Simulation summary

A Cl atom (bonded to Al, and to 2 Hf of the surface; Cl-Al 2.26 Å, Cl-surface Hf 2.63 to 3.06 Å) of intact adsorbed AlCl3 on bare monoclinic HfO2(001) (coverage 0.95 per nm²) was studied in HSE06 ΔSCF on r2SCAN+rVV10 geometries (remark: not checked against measurements; the surface is metastable, as it has a lower form; at best metastable, as a reacted form is lower), where its ΔBE(Cl 2p3/2) vs. Cl bonded to Al in AlCl3(g) equals -1.95 eV. Within HSE06 ΔSCF on r2SCAN+rVV10 geometries, a Cl atom (bonded to Al; accepting an H bond from O; Cl-Al 2.15 Å; one of 2 alike) of intact adsorbed Al2Cl6 on hydroxylated α-Al2O3(0001), with 15.3 bridging OH per nm² (coverage 0.73 per nm²) (remark: not checked against measurements; partly dissociated, with a bond stretched by over 18%) is found to have a ΔBE(Cl 2p3/2) vs. Cl bonded to Al in Al2Cl6(g) of -3.46 eV.